r²SCAN+rVV10 gives the trigonal strontium magnesium phosphide SrMg<sub>5</sub>P<sub>4</sub>(10-12) surface (space group P-3m1) an ionization energy of 3.96 eV.